DFT results

| crystal | symmetry | system | functional | remark | ⁹¹Zr Fermi contact term A_iso [MHz] |
|---|---|---|---|---|---|
| baddeleyite (zirconia) | - | H–F defect pair (H_{i}–F_{i}), charge +1, spin 1/2, about C1 symmetry, nucleus: Zr with 7 O at 2.07 to 2.24 Å, 2.19 Å from the atom with the most spin | HSE06 hybrid DFT | the isotropic part is numerically unsure by about 3 MHz; the isotropic part lacks core polarization | 10.4 |
| HfZrO4 | Pc | interstitial O next to interstitial O, polar orthorhombic phase, Hf and Zr in alternate (001) planes, charge -1, spin 1/2, about C1 symmetry, nucleus: Zr with 9 O at 2.04 to 2.82 Å, 2.1 Å from the atom with the most spin | DD-PBE0 on HSE06 geometries | this charge is never the stable one; the isotropic part is numerically unsure by about 3 MHz; the isotropic part lacks core polarization | 14.4 |